First-principles data

compound  space group  case  theory  remark  result  experimental value
rhombohedral intermetallic Sc₂Pd₃Sn₂(112̄0)  No. 160  11.3 Å thick  r²SCAN+SOC  -  work function 3.99 eV  -
GdCrO4  -  (110) film, about 10 Å thick  PBEsol  -  density of states within about 0.2 eV of the Fermi level 0.598 states/eV per atom; spin polarisation near the Fermi level 98.17 %; largest spin moment on one atom 6.888 μB  -
cubic intermetallic Sc₇In  No. 225  neutral indium-on-scandium antisite (next to 2 In and 10 Sc), supercell size: 32 atoms  r2SCAN  -  mean outward shift of the defect site's first shell of neighbours -0.020 Å; largest shift of a host atom 0.081 Å  -
tetragonal intermetallic CrCoAl₅  No. 123  neutral aluminum vacancy (12-fold site), supercell size: 28 atoms  r2SCAN  -  density of states within about 0.4 eV of the Fermi level 0.428 states/eV per atom; spin polarisation near the Fermi level 8.23 %; net spin moment of the cell 13.22 μB; largest spin moment on one atom 2.883 μB  -
Mg3Zr4  -  (101) film, about 9 Å thick ({771} on the underlying cubic axes), with Li for the outermost Mg  r2SCAN  -  work function 3.26 eV  -
monoclinic intermetallic MnRh₂Pd₆  No. 12  -  MACE-MPA-0 (machine-learned potential)  not the ground state  volume 15.0 Å³ per atom  -
rhombohedral CSi  No. 160  freestanding sheet, layer count 3  TASK  doubtful  ionization potential 4.58 eV  CSi (cubic, F-43m): ionisation energy = 7 eV (photoemission threshold)
Sc3Hf2Ti3N8  C2/m  -  SevenNet-0 (machine-learned potential)  -  volume 10.9 Å³ per atom  -